First-principles data

Formula  Space group  Method  Remark  Result
half-Heusler TiPdGe  -  GLLB-SC  -  hole effective mass m$_{h}$* harmonically averaged over directions 0.805 m₀
K3NaS4O10  Pm  BLYP  doubtful  hole effective mass m$_{h}$* harmonically averaged over directions 8.487 m₀
Na$_{2}$LiAg$_{2}$AuC$_{6}$  C2  vdW-DF2  -  hole effective mass m$_{h}$* harmonically averaged over directions 1.590 m₀; frequency of the highest optical mode at Γ in the computed cell 1963 cm⁻¹; enthalpy of mixing ΔH$_{mix}$ from the R32 end members Na$_{2}$LiAg$_{3}$C$_{6}$ and Na$_{2}$LiAu$_{3}$C$_{6}$ -1.720 meV per atom
ordered Cs$_{0.75}$K$_{0.25}$LiO  P1  r2SCAN  -  hole effective mass m$_{h}$* harmonically averaged over directions 3.883 m₀
ordered CdS$_{0.25}$Te$_{0.375}$Se$_{0.375}$  P1  r2SCAN  -  hole effective mass m$_{h}$* harmonically averaged over directions 0.298 m₀; frequency of the highest optical mode at Γ in the computed cell 262.9 cm⁻¹; enthalpy of mixing ΔH$_{mix}$ from the Pmn21 end members Cd$_{4}$SSe$_{3}$ and Cd$_{4}$STe$_{3}$ 5.856 meV per atom
PtTeClF  P-1  r2SCAN+rVV10  doubtful  hole effective mass m$_{h}$* harmonically averaged over directions 1.756 m₀
ordered Rb$_{0.5}$Cs$_{0.5}$AgAuP  C2  AM05  -  hole effective mass m$_{h}$* harmonically averaged over directions 0.335 m₀; enthalpy of mixing ΔH$_{mix}$ from the I-4m2 end members RbCsAu$_{4}$P$_{2}$ and RbCsAg$_{4}$P$_{2}$ -5.697 meV per atom
In$_{3}$BP$_{3}$As  Amm2  r2SCAN  -  hole effective mass m$_{h}$* harmonically averaged over directions 0.113 m₀
ZrSnGe$_{2}$O$_{8}$  Imm2  r2SCAN  -  hole effective mass m$_{h}$* harmonically averaged over directions 1.605 m₀
Te4O4Se3S  Cm  HSE06+D3(BJ)  -  hole effective mass m$_{h}$* harmonically averaged over directions 0.490 m₀; frequency of the highest optical mode at Γ in the computed cell 646.1 cm⁻¹; enthalpy of mixing ΔH$_{mix}$ from the P21/m end members TeOSe and TeOS 1.243 meV per atom
CdHgZnTe3  Pmm2  r2SCAN  -  hole effective mass m$_{h}$* harmonically averaged over directions 0.138 m₀
In2ZnHfN4  Pm  LDA  -  hole effective mass m$_{h}$* harmonically averaged over directions 0.380 m₀
double perovskite CaHe$_{2}$ZrF$_{6}$  -  r2SCAN  doubtful  hole effective mass m$_{h}$* harmonically averaged over directions 4.639 m₀
Rb2HgTe  Fm-3m  LDA  -  hole effective mass m$_{h}$* harmonically averaged over directions 0.529 m₀
Sr$_{2}$TlTaO$_{6}$  C2/m  PBEsol  doubtful  hole effective mass m$_{h}$* harmonically averaged over directions 0.633 m₀
Mg$_{2}$PH  R-3m  r2SCAN  doubtful  hole effective mass m$_{h}$* harmonically averaged over directions 0.483 m₀